First-principles data

Q: What does DFT (LDA) give for wz-Al₀.₇₅Sc₀.₂₅N:Ca,Hf with 2.08% Ca and 2.08% Hf as percentages of all cation sites (stress-free, one quasi-random Al34Sc12HfCaN48 cell, single domain) (remark: not checked against measurements)?
A: The C11 is 312 GPa, the C12 is 153 GPa, the C13 is 136 GPa, the C33 is 223 GPa and the C44 is 98 GPa.

Task: estimate the DFT-r2SCAN result for an O atom (bonded to 2 In, 1 Ga and 1 Zn; 3.52 Å from the defect) at interstitial H (charge -1; as a hydroxyl; nearest metals In at 2.6 Å, In at 2.6 Å, Zn at 2.7 Å, In at 2.8 Å and In at 2.8 Å) in amorphous mixed oxide of indium, gallium and zinc in the atomic proportions 4:1:1 (remark: such values missed their lab check; a learned potential made the glass; metals trap two of the electrons, and in HSE06 such forms are almost never as stable as charge +1).
Answer: C_Q(¹⁷O) 2.45 MHz and quadrupolar asymmetry 0.53